Computed values

formula  symmetry  case  method  remark  migration barrier for diffusion along [001] (without zero-point energy) [eV]  migration barrier for diffusion along [001] (with zero-point energy from r2SCAN) [eV]
Ti₅Si₃ (pentatitanium trisilicide)  P6₃/mcm  chlorine hopping between interstitial positions  RPBE on rescaled r2SCAN geometries  not checked against measurements  2.62  2.61